With DFT (r2SCAN), we obtain for Mn3CrGa2 [Amm2] (remark: doubtful: a missing or small moment may come from starting with too little spin, or none) a formation energy of 0.17 eV per atom. With DFT-PBEsol, we obtain for CoRhAs2S2 [P21, No. 4] a formation energy of -0.62 eV per atom. Calculations on La2Ag4AlCdIn2 [P4mm, No. 99] with revTPSS (remark: doubtful: it includes the strain energy of another functional's geometry) yield a formation energy of -0.24 eV per atom. With rVV10, we obtain for La2PbI2 [R-3m, No. 166] a formation energy of -1.34 eV per atom. With MS1, we obtain for Cd2HgSSe2 [Cmc21, No. 36] (remark: doubtful: it includes the strain energy of another functional's geometry) a formation energy of -0.46 eV per atom. Calculations on Y5PdAl4 [P4/mmm, No. 123] with PET-MAD-S 1.6 (machine-learned potential) yield a formation energy of -0.55 eV per atom. With MS-B86bl, we obtain for NiSeS [P213] (remark: doubtful: it includes the strain energy of another functional's geometry) a formation energy of -0.10 eV per atom. With r2SCAN+SOC, we obtain for Ti2WC2 [R3m] (remark: doubtful: it includes the strain energy of another functional's geometry) a formation energy of -0.76 eV per atom. With mBEEF, we obtain for Nb3ReSe8 [Cm, No. 8] (remark: doubtful: it includes the strain energy of another functional's geometry) a formation energy of -0.70 eV per atom. With DFT-PBEsol, we obtain for Zr6C5 [C2/m, No. 12] a formation energy of -0.92 eV per atom. With vdW-DF3-opt2, we obtain for MgGa8 [I4/mmm, No. 139] a formation energy of -0.03 eV per atom. With DFT (LDA), we obtain for Ni3CuAl2 [P4/mmm, No. 123] (remark: doubtful: it includes the strain energy of another functional's geometry) a formation energy of -0.49 eV per atom. With TM, we obtain for CaAuAs [P63mc, No. 186] (remark: doubtful: it includes the strain energy of another functional's geometry) a formation energy of -0.83 eV per atom. With DFT-PBEsol, we obtain for BaSrBi2O5 [Pnma, No. 62] a formation energy of -2.02 eV per atom. Calculations on PtCo5Al6 [Cmmm, No. 65] with DFT-PBEsol yield a formation energy of -0.66 eV per atom. With DFT (r2SCAN), we obtain for NbMoSe4 [C2/m, No. 12] (remark: doubtful: it includes the strain energy of another functional's geometry) a formation energy of -0.85 eV per atom.